Calculated properties

Within PBEsol + Landauer transport, the boundary in a bicrystal of MnP-type NiSi twinned on (210) (remark: the same calculation in r2SCAN missed its lab check on pure metals' clean boundaries) is found to have a specific resistance (resistance × area) of 1.17 fΩ m², a mean reflection coefficient for electrons of 42.2 % and a Landauer conductance per unit cross-sectional area of 0.3592 ×10¹⁵ S/m².

Within r²SCAN+rVV10 with HSE06 band edges, substitutional platinum on the tungsten site (PtW) in 2H-tungsten diselenide [P6$_{3}$/mmc, No. 194] (remark: a charge may not be stable) is found to have a lowest stable defect charge state of -2 e.

the gas-phase dissociative ionization e⁻ + Se(OMe)2 → Se(OMe) + OCH3⁺ (rearranged) + 2 e⁻ was studied in ωB97M-V//ωB97X-D3(BJ) (remark: not checked against measurements), where its thermochemical threshold at 0 K equals 9.53 eV.

Substitutional carbon on the aluminum site (CAl) in CuAu-ordered GaAlAs$_{2}$ [P$\bar{4}$m2, No. 115] (atomically ordered alloy) was studied in r²SCAN with HSE06 band edges (remark: such peaks were too low in GaN; this method missed its lab check on levels), where its peak emission energy E$_{em}$ for hole capture at charge 0 (if radiative) equals 1.09 eV.

An O atom (bonded to 3 In and 1 Ga; 2.47 Å from the defect) at interstitial H (charge -1; as a hydroxyl; nearest metals Zn at 2.4 Å, Zn at 2.5 Å, In at 2.6 Å, In at 2.8 Å and In at 3.0 Å) in amorphous multicomponent oxide with In, Ga and Zn cations in a mole ratio of 2:1:1 was studied in HSE06 on r²SCAN geometries (remark: such values missed their lab check; a learned potential made the glass; metals trap two of the electrons, and in HSE06 such forms are almost never as stable as charge +1), where its electric quadrupole coupling constant C_Q of the O-17 nucleus equals 3.46 MHz.

the Σ3 [1$\bar{1}$0](112) symmetric tilt grain boundary in RhAl of CsCl type, doped with F on an interstitial site (Γ = 1/0.87 atoms/nm²) was studied in PBEsol (remark: not checked against measurements), where its most negative segregation energy from an interstitial site in bulk RhAl (negative if segregation is favoured) equals -1.62 eV.

Nickel diffusion by exchange with a vacancy in MoSi$_{2}$ (molybdenum disilicide) [I4/mmm, No. 139] (substituting for Si, as a complex with a vacant Si site) was studied in RPBE on r²SCAN geometries (remark: the same calculation in r2SCAN missed its lab check; may not be converged with the cell's size), where its activation energy of diffusion at a fixed vacancy concentration equals 0.75 eV.

A (311) slab of TiC (titanium carbide) [Fm$\bar{3}$m, No. 225] (15.7 Å slab, cut between atomic planes 0.65 Å apart, with C outermost on one side and Ti on the other, reconstructed in a cell of 5.30 × 6.12 Å at 107°, on the side cut with C outermost, for the outermost C atom) was studied in r2SCAN (remark: may depend on the slab's thickness; r2SCAN probably overstates the clean faces' magnetism), where its Bader charge equals -0.62 e, its minimum C-C distance equals 1.335 Å and its local magnetic moment equals 0.00 Bohr magnetons.

An O atom (bonded to 3 Ga; 2.78 Å from the defect) at an O vacancy (charge +2; the missing O was bonded to 2 In and 1 Ga; nearest metals Ga at 2.1 Å, In at 2.4 Å, In at 2.7 Å, Ga at 3.0 Å and Ga at 3.4 Å) in amorphous In-Ga oxide (In:Ga = 1:2) was studied in LAK on r²SCAN geometries (remark: such values missed their lab check; a learned potential made the glass), where its electric quadrupole coupling constant C_Q of the O-17 nucleus equals 5.68 MHz.

Within r²SCAN+rVV10//rev-vdW-DF2, the reaction CH2NC(CH2)N* → CH2CN* + CH2N* on Si-terminated NiSi2(111) (remark: not checked against measurements) is found to have a reaction energy with each species adsorbed separately of 0.53 eV.

Within PBE0-D3(BJ)//ωB97X-D3(BJ), the gas-phase dissociative electron attachment e⁻ + iPrNH2 → (CH3)2CNH2 + H⁻ (parent molecule: isopropylamine) (remark: not checked against measurements) is found to have a thermochemical threshold at 0 K of 3.02 eV.

an M-phase (P21/c) HfO$_{2}$ (100) film with 8 layers of metal ions and vacuum on both sides (nothing adsorbed on either face) was studied in r²SCAN+rVV10 (remark: not checked against measurements), where its avg. cation Bader charge, cation layer no. 1 from surface, avg. of both faces equals 2.57 e, its avg. cation Bader charge, cation layer no. 2 from surface, avg. of both faces equals 2.64 e, its avg. cation Bader charge, cation layer no. 3 from surface, avg. of both faces equals 2.65 e and its avg. cation Bader charge, cation layer no. 4 from surface, avg. of both faces equals 2.65 e.

Within r²SCAN+rVV10, the etch step *AlCl2 + *Cl → AlCl3(g) (the Al is an adatom, and takes Cl from the terrace) on Cl-covered RuAl(110) (1.0 Cl/nm² on the terrace) (periodic surface cell, 1.00 nm² in area) (remark: r2SCAN+rVV10's magnetism here may be an artefact) is found to have a net Bader charge on the reacting Al atom at the saddle point of 2.12 e and a net Bader charge on the reacting Cl atom at the saddle point of -0.76 e.

the gas-phase dissociative electron attachment e⁻ + mmp → CH3OCH2C(O)CH3⁻ + CH3 (parent molecule: 1-methoxy-2-methyl-2-propoxyl radical) was studied in PBE0-D3(BJ)//ωB97X-D3(BJ) (remark: not checked against measurements), where its thermochemical threshold at 0 K equals 0.89 eV.

Within r²SCAN-D4/SMD//B3LYP-D4, the aqueous cleavage of the Si-O bond of Si(OH)3-OC2H5 (a cluster model of deposited SiO2) by F⁻ (1 M etchant, 3 more waters treated explicitly, associative channel) (remark: this method missed its lab check) is found to have a G(reactant complex) − G(separated reactants) at 25 °C of 3.4 kJ mol⁻¹, a ΔG of TS1 for Si-F bond formation at 25 °C with respect to the separate reactants of 34.3 kJ mol⁻¹, a ΔG$_{IM}$ relative to the sum of the isolated reactants (adduct intermediate, T = 25 °C) of 21.6 kJ mol⁻¹, a ΔG$_{TS2}$ (Si-O breaking + 2 H transfers, T = 25 °C, relative to the free reactants) of 62.4 kJ mol⁻¹ and a Gibbs energy ΔG of the post-reactive complex relative to the reactants at infinite separation (25 °C) of 14.7 kJ mol⁻¹.

Bis(cyclopentadienyl)dimethylhafnium adsorbed on a full inhibitor layer of trimethoxy(propyl)silane (bound by Si(nPr)(OMe)3 + H* → SiC5H13O2* + CH4O; 2.8 per nm²) on OH-terminated amorphous SiO$_{2}$ (4.1 OH nm⁻²) (supercell area 1.45 nm², p$_{gas}$ = 10 Pa) was studied in transition-state theory on HSE06-D3(BJ)//r²SCAN+rVV10 (remark: not checked against measurements; one patch of a glass that a learned potential made; the slab has a lower form; with estimated vibrations), where its base-10 logarithm of the equilibrium fractional coverage of the intact adsorbate at 250 °C, without reactions equals -8.6.

C in place of one Ti atom 2.2 Å below the Ti(0001) surface was studied in rev-vdW-DF2 (remark: this method missed its lab check on pure metals; magnetic, but relaxed without spin; a whole plane shifted sideways, so it may depend on the slab's size; metastable, as a structure with a displaced host atom lies over 1 eV lower; reference state: metastable, as a structure with a displaced host atom lies over 1 eV lower), where its E$_{seg}$ (vs. equivalent site 4.5 Å deep, negative when this site is preferred) equals -0.64 eV.

Within r²SCAN+rVV10, one chromium atom on an unsupported 1H-WS$_{2}$ monolayer with two neighbouring sulfur vacancies on the upper side (at the first-order saddle point of the penetration path) is found to have a z coordinate relative to the sheet's mid-plane of -0.06 Å, a Bader effective charge of Cr, positive for electron loss of 0.79 e, a Hirshfeld magnetic moment of Cr of 1.08 Bohr magnetons, a spin moment of the whole cell (N↑ − N↓) of 0 Bohr magnetons, a nearest-neighbour Cr–S distance of 2.26 Å and a nearest-neighbour Cr–W distance of 2.31 Å.

Within RPBE + harmonic transition-state theory on rescaled rev-vdW-DF2 geometries and vibrations, inward diffusion of H at the Si-terminated CoSi2(111) surface (2.0 H atoms/nm², from its most stable site on the surface to that up to 2.58 Å deep, no tunneling) (remark: not checked against measurements; the thin clean slab is slightly more stable with its upper planes slid) is found to have a lg(k/s⁻¹) at 200 °C of -0.7, a lg(k/s⁻¹) at 300 °C of 1.7 and a lg(k/s⁻¹) at 400 °C of 3.4.

Within CCSD(T)//ωB97X-D3(BJ), the gas-phase dissociative electron attachment e⁻ + ZnF2 → ZnF⁻ + F (remark: not checked against measurements) is found to have a thermochemical threshold at 0 K of 3.30 eV.

Within HSE06 + Boltzmann transport with a constant mean free path, LiSr2Ge3 [Fmmm] (r2SCAN structure, axes a < b < c) (remark: the same calculation in r2SCAN missed its lab check; the mean Hall coefficient's sign depends on the scattering that is assumed; so anisotropic that a polycrystal's value can lie far from the mean) is found to have a low-field Hall coefficient R$_{0}$ for H ∥ a at T = 295 K of -16.0 ×10⁻¹⁰ m³/C, an ordinary Hall coefficient for B ∥ b and ω$_{cτ}$ ≪ 1 at 295 K (R$_{H}$ < 0 for electrons) of -32.0 ×10⁻¹⁰ m³/C, a 295 K low-field ordinary Hall coefficient (B along c, electrons negative, holes positive) of 35.3 ×10⁻¹⁰ m³/C and a directional mean of the ordinary Hall coefficient for ω$_{cτ}$ ≪ 1 at 295 K (R$_{H}$ < 0 for electrons) of -4.22 ×10⁻¹⁰ m³/C.

An interstitial oxygen atom paired with a substitutional sulfur atom on the copper site in Cu (copper) [Fm$\bar{3}$m, No. 225] (108-site cell, d$_{pair}$ = 3.85 Å, 1 host neighbor in common, CN(O–Cu) = 6) was studied in r2SCAN (remark: not checked against measurements), where its binding energy of the complex (positive if association is favoured) equals -0.001 eV.

SiH3Cl adsorbed on Si-terminated tetragonal WSi2(112) was studied in detailed balance with unit sticking on optB88-vdW//rev-vdW-DF2 (remark: the same calculation in rev-vdW-DF2 missed its lab check on binding energies), where its log10 k$_{des}$(200 °C) in s⁻¹ equals 11.3, its log10 k$_{des}$(300 °C) in s⁻¹ equals 11.8 and its log10 k$_{des}$(400 °C) in s⁻¹ equals 12.1.

One NO molecule in amorphous hydrogenated silicon carbide (a-SiC:H) containing 42 at.% hydrogen (Si$_{40}$C$_{44}$H$_{60}$ model) (diffusion bottleneck in one simulation cell, ring of 9 Si + 9 C, center 1.84 Å from the nearest unperturbed host atom, closest contact d(N–H) = 1.84 Å) was studied in transition-state theory on r²SCAN+rVV10 (remark: not checked against measurements; the glass is a bond-switching model; the search can miss sites where the gas takes an electron or reacts; for the intact gas, which may also react with the glass; uncertain by an order of magnitude or more; a real film may be far more permeable), where its cell-specific log10 permeability (mol/(m s Pa), dilute gas, T = 25 °C) equals -39.1, its cell-specific log10 permeability (mol/(m s Pa), dilute gas, T = 200 °C) equals -30.5 and its cell-specific log10 permeability (mol/(m s Pa), dilute gas, T = 400 °C) equals -26.1.